Simulation summary

At the r²SCAN+SOC level, a (100)-oriented surface of ordered Zr$_{0.75}$Ti$_{0.25}$N (I4/mmm, no. 139) (4.5-Å-thick slab) (remark: doubtful) shows a density of states N(E) averaged over approximately E$_{F}$ ± 0.2 eV of 0.496 states/eV per atom.

At the r²SCAN level, a (100)-oriented surface of ZrSnS$_{4}$ (P2$_{1}$, no. 4) (12.5-Å-thick slab) shows a nearest-neighbor distance averaged over all atoms of 2.450 Å, a distance between the top and bottom atomic planes of the slab of 12.13 Å and a minimum distance between any two atoms of 2.388 Å.

At the PBEsol level, a (100)-oriented surface of AgTlI$_{2}$ (I4/mcm, no. 140) (4.1-Å-thick slab) shows an E$_{vac}$ − E$_{VBM}$ of 5.53 eV.

At the HSE06 level, a (110)-oriented surface of AgCu$_{4}$ (I4/mmm, no. 139) (7.5-Å-thick slab) (remark: doubtful) shows a density of states N(E) averaged over approximately E$_{F}$ ± 0.2 eV of 0.281 states/eV per atom.